Calculated properties

PBEsol predicts that SrZn2O3 in Immm has a lowest optical phonon frequency at Γ (imaginary shown as negative) of 85.40 cm-1, a mean high-frequency relative permittivity of 4.649 and a static refractive index n(0) averaged over directions of 2.156.